Calculated properties

Q: What does r2SCAN+rVV10 give for the etch step (*Si)2Ge(OH)2 + H2O(g) → (*Si)Ge(OH)3 + *SiH (H2O breaking the Ge-Si back bond; once the site has reacted with 1 H2O) on (100)-oriented Si0.5Ge0.5 with a 2×1 surface whose dimer atoms each carry one H (at the Ge that starts bonded to O at 1.79, O at 1.80, Si at 2.40 and Si at 2.41 Å, whose 2.41 Å bond breaks, 1.22 nm² cell) (remark: one random arrangement of the alloy)?
A: The zero-point correction to the activation barrier (from the adsorbed state) is -0.05 eV, the zero-point correction to the transition-state energy (relative to the separated reactants) is 0.06 eV, the zero-point correction to the adsorption energy before reaction is 0.11 eV and the zero-point correction to the reaction energy (from the separated reactants to the product) is 0.01 eV.